Computed values

titanium cluster (n = 6) on a monolayer MoSe$_2$ support (lowest-energy geometry found, no chemical reaction with the support) was studied in r2SCAN+rVV10 (remark: this method missed its lab check; rests on an intact structure that is metastable against reacting with the surface), where its binding energy per atom against isolated adatoms (positive if bound) equals 1.20 eV, its energy to detach one atom as an isolated adatom equals 1.58 eV, its energy per atom relative to the bulk metal equals 1.71 eV, its binding energy per atom against free atoms (positive if bound) equals 3.16 eV, its energy to split into adsorbed clusters of 4 and 2 atoms equals 2.28 eV and its energy to split into adsorbed clusters of 3 and 3 atoms equals 1.09 eV.
Rh_4 on fully CH$_3$-terminated Si(111) (one CH$_3$ on each top Si atom) (lowest-energy geometry found, no chemical reaction with the support) was studied in HSE06+D3(BJ)//r2SCAN+rVV10 (remark: the same calculation in r2SCAN+rVV10 missed its lab check; may include a change of the surface itself; an atom lies within the surface; the lowest form lies wholly beneath the top layer; a much lower form may have been missed; the flat form isn't level), where its binding energy per atom against isolated adatoms (positive if bound) equals 0.98 eV, its binding energy per atom against free atoms (positive if bound) equals 5.22 eV and its energy to split into adsorbed clusters of 2 and 2 atoms equals 2.02 eV.